USrBa2O6 (space group Fm-3m, #225) / r2SCAN + spin-orbit coupling / spin splitting of the valence band 0.00 meV / spin-splitting parameter α of the valence band 0.00 eV Å / spin splitting of the conduction band 0.00 meV / conduction-band spin-splitting constant α 0.00 eV Å
Np2UCs2Se6 (space group C2/m, #12) / r2SCAN+rVV10 / U spin moment magnitude (with SOC) 1.91 μ_B / Np spin moment magnitude (with SOC) 3.52 μ_B
RuMgLa (space group P-62m, #189) / r²SCAN / ρλ product along the least favorable axis 28.7 ×10⁻¹⁶ Ω m²
H3OSbF6 (space group I2_13, #199) / r2SCAN+rVV10 / shear modulus μ 12.5 GPa / E-modulus 32.3 GPa / Poisson coefficient 0.29 / mass per unit volume 3.44 g/cm3 / hydrostatic bulk modulus 26.1 GPa / universal anisotropy 0.37